Compound, Space group, System, Method, Remark, Result
Cs2UO4, I4/mmm, "Nb substituting for U, 1 in 5", r²SCAN, -, cell spin magnetic moment 1 μB; highest spin moment of any atom 0.173 μB
Cu3Nb2O8, P-1, "Sc atom occupying a Cu lattice site (Sc_Cu) (site 2 of 2), Sc doping level: 16.7%", r²SCAN, not the ground state; doubtful: two programs disagree under PBEsol, b lattice parameter 5.521 Å; c-axis lattice parameter 6.004 Å; avg. dopant–NN distance (4 neighbors) 2.053 Å; ΔV_atom/V_atom 0.715 %
Na3Ca3AlP4, P6_3mc, "Sb atom occupying a P lattice site (Sb_P) (4-fold site), 1 in every 16 substituted", r²SCAN, -, substitution energy E_sub 0.50 eV
Ti2WAl, Fm-3m, "neutral Al-on-W antisite defect (Al_W), relative to the pure elements, supercell of 32 atoms", r²SCAN, doubtful, energy of formation -1.30 eV